Within PBE0-D3(BJ), gaseous IrHBr2 is found to have a d(Ir-H), centre to ligand of 1.537 Å, a d(Ir-Br), centre to ligand of 2.298 Å, an IAO atomic charge at the Ir centre of 0.47 e and a QTAIM atomic charge q(Ir) at the central atom of 0.54 e.
Within ωB97X-D3(BJ), IrH(CO)₄ + SiH₄ → Ir(SiH₃)(CO)₄ + H₂ (silylation, gas phase) is found to have an Ir–H bond distance (reacting bond, first reactant) of 1.62 Å, an Ir–H Mayer bond order in the first reactant (reacting bond) of 0.76, a q(Ir) (Hirshfeld, reactant 1) of -0.02 e, an internuclear distance of the reacting H–Si bond in the second reactant of 1.48 Å and a MBO(H–Si) for the reacting bond in the second reactant of 0.96.